Computed values

With ωB97M-V with measured sublimation enthalpies and rev-vdW-DF2's formation energy of the solid, we obtain for the reaction MoH2Cp2(g) + 4 Si2Cl6(g) → MoSi2(s) + 6 SiCl4(g) + 14/3 C2H2(g) + 2/3 CH4(g) (remark: this method missed its lab check) a ΔH$_r$ at 298 K of 5.53 eV. With CCSD(T) with measured sublimation enthalpies and rev-vdW-DF2's formation energy of the solid, we obtain for the reaction Ti(CH3)2Cp2(g) + 2 SiHCl3(g) + 6 H2(g) → TiSi2(s) + 6 C2H4(g) + 6 HCl(g) a ΔH$_r$ at 298 K of 5.29 eV. With ωB97M-V with measured sublimation enthalpies, we obtain for the reaction Cu(dmap)2(g) + 2 Al(CH3)3(g) → Cu(s) + 2 Al(dmap)(CH3)2(g) + 2 CH3(g) (dmap: 1-dimethylamino-2-propoxide) (remark: this method missed its lab check) a ΔH$_r$ at 298 K of -1.34 eV. Calculations on the gas–solid reaction Ti(C$_6$H$_6$)$_2$(g) + 2 SiHCl$_3$(g) → TiSi(s) + 2 C$_6$H$_6$(g) + SiCl$_4$(g) + 2 HCl(g), written per Ti(C$_6$H$_6$)$_2$ molecule with CCSD(T) with measured sublimation enthalpies and rev-vdW-DF2's formation energy of the solid yield a ΔH$_r$ at 298 K of 0.02 eV. With ωB97M(2) with measured sublimation enthalpies and rev-vdW-DF2's formation energy of the solid, we obtain for the reaction Ni(iPr-dad)2(g) + SiH3Cl(g) → NiSi(s) + 2 iPr-dad(g) + H2(g) + HCl(g) (iPr-dad: 1,4-diisopropyl-1,4-diazabutadiene) (remark: the same calculation in ωB97M-V missed its lab check) a ΔH$_r$ at 298 K of 0.09 eV.